Crystal, System, Functional, Remark, "Relative energy of the initial state, neutral site plus free H atom as reference [eV]"
"V_O near the interface of SiO2 on Si0.75Ge0.25(001), Si0.75Ge0.25 lattice-matched in plane to Si", "5.7 Å into the amorphous SiO2 from interface 1, total charge 0, reaction: Si-Si + a free H atom → Si• + H-Si, or a bridge of H", r2SCAN meta-GGA, one path at one site in one model; the start is hardly a minimum; not checked against measurements, -0.09